Crystal	Space group	Method	Bulk modulus [GPa]	measured
copper	Fm-3m, No. 225	optB86b-vdW	150	bulk modulus = 142 GPa (isothermal)
Mg3SeTe2	Imm2, No. 44	SevenNet-0 (machine-learned potential)	38	-
NbTi3O8	C222, No. 21	SevenNet-l3i5 (machine-learned potential)	154	-
BaSnO2	P4mm, No. 99	rev-vdW-DF2	56	-
Sn2P	I41/amd	PBE+D3(BJ)	63	-
KSnAs	P63mc, No. 186	PET-OMat-S (machine-learned potential)	23	-
Mn2SeSO8	Amm2, No. 38	MACE-MPA-0 (machine-learned potential)	60	-
HfGeO4	Cmmm	LDA	238	HfGeO4 (I41/a): bulk modulus = 242 GPa